amorphous SiO₂ bearing 4.1 fluorine atoms per square nanometer, MoCl5 adsorbed, supercell area 1.45 nm², p_gas = 10 Pa / transition-state theory on rev-vdW-DF2//r2SCAN+rVV10 (remark: not checked against measurements; one patch of a glass that a learned potential made; the slab has a lower form) / log10 of the equilibrium fractional coverage by the intact molecule, ignoring reactions (250 °C): -9.1